Computed values

| compound | symmetry | theory | modulus of rigidity (Hill average) [GPa] | Young's modulus (Voigt–Reuss–Hill average) [GPa] | highest zone-center phonon frequency of the computed cell [1/cm] | enthalpy of mixing ΔH<sub>mix</sub> from the P4/mmm end members K<sub>5</sub>PtAgO<sub>2</sub> and K<sub>5</sub>PdAgO<sub>2</sub> [meV atom⁻¹] | VRH Poisson's ratio | speed of sound (longitudinal, polycrystalline) [km/s] |
|---|---|---|---|---|---|---|---|---|
| Ag<sub>2</sub>PtPdK<sub>10</sub>O<sub>4</sub> | I4/mmm, tetragonal | SevenNet-0 (machine-learned potential) | 10.23 | 25.93 | 600.3 | 0.692 | 0.267 | 3.283 |